K [Im-3m] / r2SCAN meta-GGA (remark: metallic, and in good metals electrons carry most of the heat) / electronic thermal conductivity from the Wiedemann–Franz law at 300 K: 210 W/m-K / Pugh's ductility index (B/G): 2.71 / speed of longitudinal sound waves: 2.47 km/s / transverse elastic wave velocity vt: 1.23 km/s / Debye sound velocity vD: 1.38 km/s / Debye temperature θD: 97 K / κL,min: 0.15 W/m-K [lab value: longitudinal speed of sound 2.275 km/s (298 K, quasi-isotropic), transverse speed of sound 1230 m/s (at 12 MHz), Debye temperature 100 K (approximate value)]
TiIrGa [P-62m] / r2SCAN meta-GGA (remark: metallic, and in good metals electrons carry most of the heat) / electron thermal conductivity at 300 K via the Wiedemann–Franz relation (PBEsol including spin–orbit interaction): 7.3 W/m-K / Pugh's ductility index (B/G): 2.18 / speed of longitudinal sound waves: 5.32 km/s / transverse elastic wave velocity vt: 2.84 km/s / Debye sound velocity vD: 3.17 km/s / Debye temperature θD: 383 K / κL,min: 1.0 W/m-K
B27 titanium monosilicide / r2SCAN meta-GGA (remark: metallic, and in good metals electrons carry most of the heat) / electronic thermal conductivity from the Wiedemann–Franz law at 300 K: 35 W/m-K / Pugh's ductility index (B/G): 1.46 / speed of longitudinal sound waves: 8.33 km/s / transverse elastic wave velocity vt: 4.98 km/s / Debye sound velocity vD: 5.51 km/s / Debye temperature θD: 669 K / κL,min: 1.7 W/m-K
HfPt₅Al [P4/mmm] / r2SCAN meta-GGA (remark: metallic, and in good metals electrons carry most of the heat) / electronic thermal conductivity from the Wiedemann–Franz law at 300 K: 82 W/m-K / Pugh's ductility index (B/G): 2.25 / speed of longitudinal sound waves: 4.45 km/s / transverse elastic wave velocity vt: 2.35 km/s / Debye sound velocity vD: 2.62 km/s / Debye temperature θD: 309 K / κL,min: 0.80 W/m-K
TaNb₆Al [Cmmm] / r2SCAN meta-GGA (remark: metallic, and in good metals electrons carry most of the heat) / electronic thermal conductivity from the Wiedemann–Franz law at 300 K: 10 W/m-K / Pugh's ductility index (B/G): 3.75 / speed of longitudinal sound waves: 5.09 km/s / transverse elastic wave velocity vt: 2.26 km/s / Debye sound velocity vD: 2.55 km/s / Debye temperature θD: 291 K / κL,min: 0.79 W/m-K
Mg₆Cu₁₆Si₇ [Fm-3m] / r2SCAN meta-GGA (remark: metallic, and in good metals electrons carry most of the heat) / electronic thermal conductivity from the Wiedemann–Franz law at 300 K: 63 W/m-K / Pugh's ductility index (B/G): 1.89 / speed of longitudinal sound waves: 6.00 km/s / transverse elastic wave velocity vt: 3.34 km/s / Debye sound velocity vD: 3.72 km/s / Debye temperature θD: 466 K / κL,min: 1.3 W/m-K
YRhGe [Pnma] / r2SCAN meta-GGA (remark: metallic, and in good metals electrons carry most of the heat) / electronic thermal conductivity from the Wiedemann–Franz law at 300 K: 15 W/m-K / speed of longitudinal sound waves: 5.15 km/s / transverse elastic wave velocity vt: 2.78 km/s / Debye sound velocity vD: 3.10 km/s / Debye temperature θD: 348 K / κL,min: 0.85 W/m-K
Nb₂IrPd [P4/mmm] / r2SCAN meta-GGA (remark: metallic, and in good metals electrons carry most of the heat) / κe at 300 K (Wiedemann–Franz, PBEsol): 41 W/m-K / Pugh's ductility index (B/G): 2.42 / speed of longitudinal sound waves: 5.35 km/s / transverse elastic wave velocity vt: 2.76 km/s / Debye sound velocity vD: 3.09 km/s / Debye temperature θD: 365 K / κL,min: 0.95 W/m-K
Sr₂Pd₃Pt [R-3m] / r2SCAN meta-GGA (remark: metallic, and in good metals electrons carry most of the heat) / electronic thermal conductivity from the Wiedemann–Franz law at 300 K: 29 W/m-K / Pugh's ductility index (B/G): 2.62 / speed of longitudinal sound waves: 4.00 km/s / transverse elastic wave velocity vt: 2.01 km/s / Debye sound velocity vD: 2.25 km/s / Debye temperature θD: 247 K / κL,min: 0.60 W/m-K
Zr₄SnC₂Sb [P-6m2] / r2SCAN meta-GGA (remark: metallic, and in good metals electrons carry most of the heat) / electronic thermal conductivity from the Wiedemann–Franz law at 300 K: 25 W/m-K / Pugh's ductility index (B/G): 2.09 / speed of longitudinal sound waves: 5.61 km/s / transverse elastic wave velocity vt: 3.03 km/s / Debye sound velocity vD: 3.39 km/s / Debye temperature θD: 384 K / κL,min: 0.94 W/m-K
Zr₂C (dizirconium carbide) [R-3m] / r2SCAN meta-GGA (remark: metallic, and in good metals electrons carry most of the heat) / electronic thermal conductivity from the Wiedemann–Franz law at 300 K: 29 W/m-K / Pugh's ductility index (B/G): 1.88 / speed of longitudinal sound waves: 5.81 km/s / transverse elastic wave velocity vt: 3.24 km/s / Debye sound velocity vD: 3.61 km/s / Debye temperature θD: 415 K / κL,min: 1.0 W/m-K
GdTl₃ [Pm-3m] / r2SCAN meta-GGA (remark: metallic, and in good metals electrons carry most of the heat) / κe at 300 K (Wiedemann–Franz, PBEsol): 39 W/m-K / Pugh's ductility index (B/G): 2.80 / speed of longitudinal sound waves: 2.57 km/s / transverse elastic wave velocity vt: 1.26 km/s / Debye sound velocity vD: 1.42 km/s / Debye temperature θD: 141 K / κL,min: 0.32 W/m-K
SrLaGe₄ [I-4m2] / r2SCAN meta-GGA (remark: metallic, and in good metals electrons carry most of the heat) / electronic thermal conductivity from the Wiedemann–Franz law at 300 K: 8.7 W/m-K / Pugh's ductility index (B/G): 2.09 / speed of longitudinal sound waves: 4.10 km/s / transverse elastic wave velocity vt: 2.22 km/s / Debye sound velocity vD: 2.47 km/s / Debye temperature θD: 253 K / κL,min: 0.56 W/m-K
Ca₂Pt₂Sn [Immm] / r2SCAN meta-GGA (remark: metallic, and in good metals electrons carry most of the heat) / electronic thermal conductivity from the Wiedemann–Franz law at 300 K: 32 W/m-K / Pugh's ductility index (B/G): 2.31 / speed of longitudinal sound waves: 3.98 km/s / transverse elastic wave velocity vt: 2.09 km/s / Debye sound velocity vD: 2.33 km/s / Debye temperature θD: 246 K / κL,min: 0.57 W/m-K
Dy₂InGe₂ [P4/mbm] / r2SCAN meta-GGA (remark: metallic, and in good metals electrons carry most of the heat) / electronic thermal conductivity from the Wiedemann–Franz law at 300 K: 14 W/m-K / Pugh's ductility index (B/G): 2.09 / speed of longitudinal sound waves: 3.79 km/s / transverse elastic wave velocity vt: 2.05 km/s / Debye sound velocity vD: 2.29 km/s / Debye temperature θD: 241 K / κL,min: 0.55 W/m-K
TaPd [P4/nmm] / r2SCAN meta-GGA (remark: metallic, and in good metals electrons carry most of the heat) / electronic thermal conductivity from the Wiedemann–Franz law at 300 K: 50 W/m-K / Pugh's ductility index (B/G): 2.82 / speed of longitudinal sound waves: 4.73 km/s / transverse elastic wave velocity vt: 2.32 km/s / Debye sound velocity vD: 2.61 km/s / Debye temperature θD: 305 K / κL,min: 0.81 W/m-K